First-principles data

* InGaZnO4 in the amorphous phase, O atom (neighbours Ga at 1.90 Å (which has 4 O), Zn at 2.04 Å (5 O), Zn at 2.12 Å (5 O), In at 2.17 Å (6 O)), defect-free quenched configuration #5, spectral broadening 1 eV, measured ZnO peak used as the energy calibration standard: r2SCAN with a full core hole (remark: such values missed their lab check; a learned potential made the glass) leading-edge position of the O K-edge XAS at σ_abs = 0.25 Mb 532.24 eV, centroid energy of the O K-edge absorption spectrum between 528 and 548 eV 538.48 eV, X-ray absorption peak energy Ep (O K edge, 1st of 3 peaks) 534.5 eV, O K-edge absorption peak energy (2nd of 3 peaks) 537.6 eV, E_peak (O K-edge absorption, peak 3 of 3) 540.8 eV